DFT results

rev-vdW-DF2 run on La3YSb4 (space group Cmmm), Lu substituting for Y, 1 in 4 finished: density of electronic states g(E) within roughly 0.4 eV on either side of the Fermi level = 0.183 states/eV per atom
HSE03 run on iridium boride (IrB2) (space group Pmmn, no. 59) finished: calculated electronic band gap = 0.0 eV
HSE06 run on Y2Cu4GaAl3 intermetallic (space group C222, no. 21), aluminum-site zinc (Zn(Al)) (4-fold site), 1 out of 9 finished: substitution energy = 0.5 eV
r2SCAN run on Co2Pd7Ni5 intermetallic (space group P3m1, no. 156), nickel-site manganese (Mn(Ni)) (site 4 of 5), 6.67% Mn-doped finished: a-axis lattice constant = 2.674 Å, lattice parameter c = 29.68 Å, mean distance between the dopant and its 12 nearest neighbours = 2.639 Å, relative change in volume per atom = 0.334 %